compound & system & theory & remark & nuclear quadrupole coupling constant (NQCC) of gallium-69 [MHz] \\
\hline
hexagonal GaN & Be(Ga)-Ca(Ga) associate, charge -1, spin 1/2, about C1 symmetry, nucleus: Ga with 4 N at 1.92 to 1.96 Å, 1.96 Å from the atom with the most spin & r2SCAN on HSE06 geometries & the sign means little, as η is near 1 & -12.0 \\